When a cubic HfO2 (111) slab model (space group P-43m, 5 cation layers, no substrate) (at -6% biaxial strain, bare, held to its symmetry) is calculated with LDA on r2SCAN+rVV10 geometries (remark: not checked against measurements), the relative energy of the identically strained bulk counterpart (unstrained monoclinic P21/c bulk taken as zero) is 272.9 meV per cation.
When the step HCOOH* + O* → HCOO* + OH* on Mo(110) with a preadsorbed O coverage of 10.7 nm⁻² (1.12 nm² cell) is calculated with r2SCAN+rVV10//rev-vdW-DF2 (remark: not checked against measurements; the layer rearranges into a lower form than its reference; the layer has a lower arrangement that the search missed), the reaction energy with each species adsorbed separately is -0.64 eV.
When the recoil ejection of NH2 from the surface of rearranged amorphous Si3N4 with NH2 and NH groups (kick along the outward normal to the group NH2 as a whole, which has 1 N-Si bond to the surface and whose N lies 0.75 Å below the highest atom, 1.16 nm² cell at 0 K) is calculated with r2SCAN (remark: a learned potential made the glass), the initial length of the N–Si bond to the surface is 1.69 angstrom, the mean N-H bond length within the group (before the kick) is 1.01 Å, the total QTAIM charge of the group prior to recoil is -0.75 e, the Bader charge on the kicked N atom before the kick is -1.63 e and the average net atomic charge (Bader) per Si atom bonded to it before the recoil is applied is 3.06 e.
When gaseous MoFCl2 (name: dichlorofluoromolybdenum) is calculated with ωB97M-V//ωB97X-D3(BJ), the spin degeneracy of the electronic ground state is 4.
We ran scalar-relativistic r2SCAN on the Sc–Sb pair (neutral atoms, isolated) (lowest electronic state found, spin-unrestricted) and found that its spin-squared expectation value ⟨S²⟩ at 2 Å is 0.00, its spin-squared expectation value ⟨S²⟩ at 2.2 Å is 0.00 and its spin-squared expectation value ⟨S²⟩ at 2.4 Å is 0.00.
When perovskite-phase KNbO3 ((001) film at +2% biaxial strain, space group Amm2, pseudocubic axes a ≤ b) is calculated with r2SCAN+rVV10 (remark: not checked against measurements), the cell length a is 4.087 angstrom, the cell parameter along the b axis is 4.087 angstrom, the c lattice parameter is 3.934 angstrom, the formula-unit volume is 65.72 Å3 and the mean octahedron–anion–octahedron bond angle is 170.1 °.
We ran HSE06 on r2SCAN+rVV10 geometries on Hf0.5Zr0.5O2:Ce (Pca2₁, Ce on 3.12% of cation sites) (stress-free, one quasi-random Zr16Hf15CeO64 cell, uniform polarization reversal with the polar and spacer layers swapping roles) (remark: another path to the same state is lower) and found that its calculated band gap (at the transition state) is 4.2 eV.
When the reaction Hf(NMe2)4 → Hf(NMe2)3* + NMe2* (Hf(NMe2)4 = tetrakis(dimethylamido)hafnium) at a full inhibitor layer of butyl(dimethylamino)dimethylsilane (bound by SiMe2(nBu)(NMe2) → SiC8H20N* + ½ H2; 2.0 per nm²), less one molecule per cell, on clean W(110) surface (1.48 nm² cell, gas at 10 Pa) is calculated with transition-state theory on rev-vdW-DF2//r2SCAN+rVV10 (remark: not checked against measurements; from a constrained structure, not a true saddle; the top may be a constrained point on the way into the layer; with estimated vibrations), the activation energy for reaction out of the adsorbed state from the Arrhenius equation at 250 °C is 0.42 eV, the lg(k/s⁻¹) for the reaction starting from the adsorbed state, 250 °C is 4.9, the lg(k_rev/s⁻¹), T = 250 °C is 2.4 and the log10 of the site-normalized forward reaction rate in s⁻¹ at 250 °C, treating the reaction as irreversible is -4.3.
We ran HSE06 on r2SCAN geometries on an In atom (bonded to 4 O and 1 H; to 5 O without the defect; 1.83 Å from the defect) at interstitial H (charge -1; as H on metal; nearest metals Zn at 1.6 Å, In at 1.8 Å, In at 3.4 Å, In at 3.4 Å and Zn at 3.4 Å) in InGaZnO4 (amorphous, quench rate = 3 K/ps) (remark: such values missed their lab check, which had only other elements; a learned potential made the glass; usually not the lowest form at this charge; includes a lasting rearrangement of the glass) and found that its ¹¹⁵In quadrupolar coupling constant C_Q is 376 MHz.
When Mg on Ga's site in beta-Ga2O3 (C2/m) (octahedral Ga site, charge -1) is calculated with HSE06, the magnesium–oxygen separation for the 5th to 6th closest neighbouring oxygen atoms is 2.14 angstrom and the radial spring constant between magnesium and the 5th to 6th closest oxygen atoms is 0.9 eV/Å².
When the reaction SiF4* → SiF3* + F* on CsCl-type RuSi(110) is calculated with non-spin-polarized r2SCAN+rVV10//rev-vdW-DF2 in VASP (remark: the same calculation in rev-vdW-DF2 missed its lab check; these minima needn't be the lowest), the forward activation energy from the local minimum immediately preceding the transition state is 0.036 eV and the reverse activation barrier from the local minimum immediately after the transition state is 0.168 eV.
We ran ωB97M-V//ωB97X-D3(BJ) on the gas-phase dissociative electron attachment e⁻ + SiH2(NEt2) → SiH2 + NEt2⁻ (remark: not checked against measurements) and found that its thermochemical threshold at 0 K is 2.14 eV.
We ran r2SCAN+rVV10 on a C atom (bonded to O and Co; one of 3 alike) of intact adsorbed dicobalt hexacarbonyl tert-butylacetylene on bare RuAl(110) (coverage 1.00 per nm²) (remark: at best metastable, as a reacted form is lower) and found that its d(C–O) is 1.14 angstrom, its d(C–Co) is 1.78 angstrom and its perpendicular height above the outermost heavy atom of the adsorbate-free substrate is 3.4 angstrom.
When a stack of SiO2 on Si0.5Ge0.5(001) strained to Si (interface 2) is calculated with TASK (remark: one small model of the interface; the alloy is an ordered stand-in; the same calculation in HSE06 missed its lab check), the hole barrier from Si0.5Ge0.5 into amorphous SiO2 (VBM of Si0.5Ge0.5 minus VBM of amorphous SiO2) is 4.43 eV and the conduction band minimum of amorphous SiO2 relative to the Si0.5Ge0.5 conduction band minimum is 3.35 eV.
When a C atom (in CH3In; bonded to 3 H and In) of reacted InMe3 (split into CH3In (on Si) and 2 × CH3 (on Si)) on p(2×2) asymmetric-dimer reconstruction of clean Si(100) (coverage 0.85 per nm²) is calculated with r2SCAN on r2SCAN+rVV10 geometries (remark: other products may be lower), the ground-state q_Bader(C) is -0.40 e, the q_Bader(C) with the core hole (hole charge included) is -1.20 e and the increase in the adsorbate's Bader electron population with the core hole (an overestimate of the charge transfer) is 0.48.
We ran ωB97M-V//ωB97X-D3(BJ) on gaseous HfF4(CO) (name: carbonyltetrafluorohafnium) and found that its C 2p weight in the excess-electron MO of the relaxed anion is 49 %, its O 2p weight in the excess-electron MO of the relaxed anion is 23 %, its Hf 5d weight in the excess-electron MO of the relaxed anion is 17 %, its weight of the relaxed anion's excess-electron orbital outside the span of the occupied free-atom shells is 6 % and its rms radius of the added electron's orbital at the anion equilibrium geometry is 1.6 angstrom.
We ran B3LYP-D4/C-PCM on the second intermediate in the aqueous cleavage of the Si-N bond of Si(NH2)F2-NH2 (a cluster model of silicon nitride) by water (3 further explicit waters, in pure water, associative path; at this point: adduct) and found that its Si–N_LG distance (LG: leaving group) is 1.762 angstrom, its new-bond length d(Si–O) is 1.722 angstrom and its angle subtended at the central atom by the added group and the leaving group is 114 °.
We ran r2SCAN+rVV10 on NO on trimethylsilylated α-cristobalite SiO2(101) (2.4 OSiMe3 and 2.4 OH per nm²) (coverage 0.61 per nm², intact) (remark: one of several forms of this termination; at best metastable, as a reacted form is lower in r2SCAN+rVV10) and found that its adsorbate charge state from Bader charge analysis (net charge, electron gain negative) is 0.00 e, its change in vacuum level on adsorption is 0.00 eV and its magnitude of the net Hirshfeld spin moment on the adsorbate is 0.96 Bohr magnetons.
We ran r2SCAN-D4//ωB97X-D3(BJ) on IrO2(OH)2(g) dissociating to IrO2(OH)(g) and OH(g) (remark: not checked against measurements) and found that its bond strength (BDE, 0 K) is 1.93 eV.
We ran PBE0-D3(BJ) on the gas-phase reaction NbCl3 → NbCl2 + Cl (remark: not checked against measurements) and found that its bond dissociation enthalpy at 298 K is 418.0 kJ/mol and its reaction entropy at 298 K and 1 bar is 117 J/(mol K).
When the reaction HCOOH* → HCO* + OH* on Rh(211) is calculated with RPBE//rev-vdW-DF2, the activation energy from the adsorbed reactant is 0.89 eV and the ETS − E(gas-phase reactant) is 0.51 eV.
We ran RPBE//rev-vdW-DF2 on the CH3O adlayer on the Mo/N-terminated β-Mo2N(001) surface (1.08 nm² cell) (remark: not checked against measurements; the surface itself rearranges; a forced packing, past saturation) and found that its adlayer formation energy per adsorbate at 12.0 nm⁻², from CH4(g), H2O(g) and H2(g) is 1.84 eV and its adlayer formation energy per adsorbate at 13.0 nm⁻², from CH4(g), H2O(g) and H2(g) is 2.22 eV.
We ran LAK on r2SCAN geometries on 4H-SiC:N (P63mc, [N] = 1.3×10²¹ cm⁻³, 2.78% of C sites) (periodic array of neutral dopants, site beside 4 Si (hexagonal), at the undoped r2SCAN lattice, site symmetry 3m, no spin-orbit coupling) (remark: not checked against measurements; another form is close in energy, and other methods may prefer it) and found that its ratio of free-electron concentration to dopant concentration is 1.
When the dissociation of Ru(TMM)(CO)3* into Ru(CO)3* and TMM* on Ru(0001) (tmm: trimethylenemethane) is calculated with optB88-vdW//rev-vdW-DF2 (remark: this method puts whole depositions too far uphill), the reaction energy with each species adsorbed separately is -1.15 eV.
We ran r2SCAN on the 12 O atoms (those within 4 Å of the defect) at interstitial H (charge -1; as H on metal; nearest metals Zn at 1.7 Å, In at 1.8 Å, Zn at 3.0 Å, In at 3.2 Å and In at 3.3 Å) in amorphous In-Zn-O with In:Zn = 2:1 (remark: not checked against measurements; a learned potential made the glass; usually not the lowest form at this charge; without the cell's charged background, about 0.2 eV higher per unit of positive charge) and found that its average initial-state O 1s BE shift vs. the same atoms in the defect-free cell is 0.02 eV.
We ran HSE06 on amorphous indium gallium oxide (2:1 In:Ga) with one O replaced by N (at an O site originally bonded to In at 2.12 Å, In at 2.15 Å, In at 2.24 Å, In at 2.26 Å) (remark: a learned potential made the glass; not checked against measurements, and a related check on crystals missed; a single hole may be bound too weakly; one site in one model) and found that its correlation energy U including structural relaxation is -0.50 eV.
When *CH3C(C)CH3 → *CH3C(C)CH2 + *H on Al3Ti(110) (Al-terminated) is calculated with rev-vdW-DF2 (remark: this method missed its lab check), the activation energy from the adsorbed reactant is 1.18 eV.
We ran ωB97X-D3(BJ) on gaseous Mo(C2H4)(CO)5⁻ (doublet, in loosely held pieces, anion of: pentacarbonyl(ethylene)molybdenum) and found that its energy of zero-point vibrations is 2.496 eV.
We ran r2SCAN+rVV10 on lone silver adatom on suspended monolayer 1H-MoSe2 with a molybdenum monovacancy (remark: this method missed its lab check) and found that its −ΔE_ads at the most stable site, relative to the free atom is 3.70 eV, its ΔE at the most stable site vs. bulk Ag is -0.54 eV and its ΔE_min (ref. adatom on pristine sheet) is -2.86 eV.
When the gas-phase dissociation C6H5I⁻ → Ph⁻ + I (parent molecule: iodobenzene) is calculated with ωB97M-V//ωB97X-D3(BJ) (remark: not checked against measurements), the E_diss at 0 K is 2.10 eV.
When the gas-phase dissociative electron attachment e⁻ + BH2(NHMe) → BH2⁻ + NHMe is calculated with B2GP-PLYP-D3(BJ)//ωB97X-D3(BJ) (remark: not checked against measurements; a ground state's spin is unsure), the thermochemical threshold at 0 K is 5.65 eV.
When off-center N on Cu's site in Cu2Al3 (P-3m1) is calculated with r2SCAN + defect scattering theory (remark: not checked against measurements), the Tr(Δρ0)/(3c) (c → 0) is 31.3 μΩ cm per at.%, the a-axis residual resistivity per atomic percent in the dilute limit is 28.0 μΩ cm per at.% and the out-of-plane (c-axis) residual resistivity per at.%, dilute limit is 37.9 μΩ cm per at.%.